Calculated properties

## molybdenum vanadium gallium carbide MoVGaC (space group P-3m1)
PET-OMat-S (machine-learned potential) results
K0: 167 GPa

## gadolinium cobalt germanide GdCoGe3 (space group Pmn21)
GGA-PBEsol results
K0: 103 GPa

## CrSi2-type tantalum digermanide
HSE results
K0: 169 GPa

## ZnH12TeO9 (space group R3)
MACE-MPA-0 (machine-learned potential) results
K0: 30 GPa